r2SCAN run on PbPd2Sc2 in P4/mbm, (110) in-plane biaxial strain of -1.5% (remark: doubtful) finished: density of states within about 0.2 eV of the Fermi level = 0.432 states/eV per atom